DFT results

At the HSE06 level, KC2O2N5 (P21/c) shows a calculated band gap of 3.88 eV.
Experiment gives ZnSe (F-43m) a band gap of 2.67 eV (cubic, 300 K). According to DD-r2SCANH with spin-orbit coupling, zinc(II) selenide has a calculated band gap of 2.75 eV.
At the HSE06 level, Ga2CdGeAs4 (I-42m) shows a calculated band gap of 0.91 eV.
According to HSE06, ordered Mg0.75Zn0.25Te (I-42m) has a calculated band gap of 2.92 eV.
According to HSE06, AgErBaS3 (C2/m) (remark: 4f levels left out) has a calculated band gap of 1.87 eV.
According to HSE06, Hg2Ge2Sb3P (C2) has a calculated band gap of 0.00 eV.
At the HSE06 level, BaLi2I4 (Cccm) shows a calculated band gap of 4.76 eV.
When Pt3Ce3Sb4 (I-43d) is measured, the band gap is 0.08 eV. According to HSE06, Pt3Ce3Sb4 (I-43d) has a calculated band gap of 0.78 eV.
According to HSE06, ZnCu2SiTe2S2 (C2) has a calculated band gap of 1.80 eV.
At the r2SCAN+U level, CoCu2TeO6 (I212121) shows a calculated band gap of 0.79 eV.
According to G0W0 with spin-orbit coupling, In5As3Se3 (Cm) has a calculated band gap of 1.00 eV.
At the HSE06 level, Ba2PdAs2O8 (C2/m) shows a calculated band gap of 3.67 eV.
According to r2SCANh, LaO3 (Cmcm) has a calculated band gap of 1.36 eV.
According to HSE06, magnesium indium sulfide (Imma) has a calculated band gap of 2.04 eV.
According to r2SCAN+rVV10, RbPSe3 (P3121) has a calculated band gap of 1.35 eV.
At the HSE06 level, Ag2ZnIn2S5 (C2221) shows a calculated band gap of 1.74 eV.